{"formula": "rupture of the silicon–carbon bond of the low-k organosilicate model compound SiF3-CH3 by the OH⁻ anion in an aqueous medium", "case": "4 further explicit waters, etchant at 1 mol/L, associative path", "xc": "DLPNO-CCSD(T)/CBS//B3LYP-D4 plus ωB97M-V/SMD solvation", "remark": "this method missed its lab check", "ΔG‡ at 25 °C (maximum rise in G from the reactants or any prior minimum) [kJ mol⁻¹]": 145.7, "decadic logarithm of the Eyring–Polanyi rate per bond in s⁻¹ at 25 °C with etchant at 1 mol dm⁻³": -12.7}
{"formula": "the aqueous cleavage of the Ge-Si bond of GeH3-SiH3 (a cluster model of SiGe) by water", "case": "3 further explicit waters, in pure water, direct path with no adduct", "xc": "LC-ωPBE-D3(BJ)/SMD//B3LYP-D4", "remark": "this method missed its lab check; ωB97M-V's barriers for Ge and SiGe are far above those from measured etch rates", "ΔG‡ at 25 °C (maximum rise in G from the reactants or any prior minimum) [kJ mol⁻¹]": 207.3, "log10 of the pseudo-first-order Eyring rate constant per bond in s⁻¹ at 25 °C in pure water": -23.5}
{"formula": "wet-etch step in which aqueous HF and H3O⁺ together break the Si-O bond of SiH(OH)2-OSiH3 (a cluster representing HSQ)", "case": "3 further explicit waters, etchant at 1 mol/L, its parts already together, an alternative to the lowest path found, associative path", "xc": "LC-ωPBE-D3(BJ)/SMD//B3LYP-D4", "remark": "this method missed its lab check", "ΔG‡ at 25 °C (maximum rise in G from the reactants or any prior minimum) [kJ mol⁻¹]": 66.7}
{"formula": "aqueous cleavage of the Si-O bond of Si(OH)3-OPO(OH)2 (a cluster model of phosphosilicate glass) by F⁻", "case": "3 further explicit waters, etchant at 1 mol/L, associative path", "xc": "DLPNO-CCSD(T)/CBS//B3LYP-D4 plus ωB97M-V/SMD solvation", "remark": "this method missed its lab check", "ΔG‡ at 25 °C (maximum rise in G from the reactants or any prior minimum) [kJ mol⁻¹]": 32.6, "decadic logarithm of the Eyring–Polanyi rate per bond in s⁻¹ at 25 °C with etchant at 1 mol dm⁻³": 7.1}
{"formula": "aqueous cleavage of the Si-H bond of Si(NH2)3-H (a cluster model of hydrogen-rich nitride or polysilazane) by OH⁻", "case": "3 further explicit waters, etchant at 1 mol/L, an alternative to the lowest path found, associative path", "xc": "PBE0-D3(BJ)/SMD//B3LYP-D4", "remark": "this method missed its lab check", "ΔG‡ at 25 °C (maximum rise in G from the reactants or any prior minimum) [kJ mol⁻¹]": 62.5}
{"formula": "H2F3⁻ attack on a SiF3-OSiH3 cluster representing SiO2 with Si–O bond rupture in aqueous medium", "case": "3 further explicit waters, etchant at 1 mol/L, an alternative to the lowest path found, associative path", "xc": "PBE0-D3(BJ)/SMD//B3LYP-D4", "remark": "this method missed its lab check", "ΔG‡ at 25 °C (maximum rise in G from the reactants or any prior minimum) [kJ mol⁻¹]": 34.3}
{"formula": "the aqueous cleavage of the Si-Si bond of SiH2(OH)-Si(OH)3 (a cluster model of silicon) by water", "case": "3 further explicit waters, in pure water, an alternative to the lowest path found, associative path", "xc": "DLPNO-CCSD(T)/CBS//B3LYP-D4 plus ωB97M-V/SMD solvation", "remark": "this method missed its lab check", "ΔG‡ at 25 °C (maximum rise in G from the reactants or any prior minimum) [kJ mol⁻¹]": 137.0}
{"formula": "aqueous Si-O scission with H3PO4 as the etching species (SiF3-OSi(OH)2F cluster for SiO2)", "case": "3 further explicit waters, etchant at 1 mol/L, associative path", "xc": "PBE0-D3(BJ)/SMD//B3LYP-D4", "remark": "this method missed its lab check", "ΔG‡ at 25 °C (maximum rise in G from the reactants or any prior minimum) [kJ mol⁻¹]": 43.5, "decadic logarithm of the Eyring–Polanyi rate per bond in s⁻¹ at 25 °C with etchant at 1 mol dm⁻³": 5.2}
{"formula": "the aqueous cleavage of the Si-O bond of Si(CH3)2(CH2OC(O)(C(CH3)(=CH2)))-OCH3 by acid hydrolysis with H3O⁺", "case": "3 further explicit waters, etchant at 1 mol/L, associative path", "xc": "ωB97M-V/C-PCM//B3LYP-D4", "remark": "this method missed its lab check", "ΔG‡ at 25 °C (maximum rise in G from the reactants or any prior minimum) [kJ mol⁻¹]": 63.6, "decadic logarithm of the Eyring–Polanyi rate per bond in s⁻¹ at 25 °C with etchant at 1 mol dm⁻³": 1.7}
{"formula": "aqueous cleavage of the Si-O bond of Si(OSi(OH)3)F2-OSi(OH)3 (a cluster model of SiO2) by HF", "case": "3 further explicit waters, etchant at 1 mol/L, associative path", "xc": "ωB97M-V/SMD//B3LYP-D4", "remark": "this method missed its lab check", "ΔG‡ at 25 °C (maximum rise in G from the reactants or any prior minimum) [kJ mol⁻¹]": 36.1, "decadic logarithm of the Eyring–Polanyi rate per bond in s⁻¹ at 25 °C with etchant at 1 mol dm⁻³": 6.5, "log k2 (Eyring, per bond, k2 in M⁻¹ s⁻¹, 25 °C, infinite dilution)": 6.5}